monazite-type lanthanum arsenate; r²SCAN; electron effective mass m*: 0.59 m_e
triclinic C<sub>12</sub>H<sub>12</sub>Eu<sub>2</sub>O<sub>16</sub> (space group P-1); r2SCAN+rVV10; elastic constant C<sub>44</sub>: 24.6 GPa; elastic constant C<sub>55</sub>: 22.9 GPa; elastic constant C<sub>66</sub>: 18.3 GPa; elastic constant C<sub>14</sub>: 12.6 GPa; elastic constant C<sub>15</sub>: 4.9 GPa; elastic constant C<sub>16</sub>: 7.7 GPa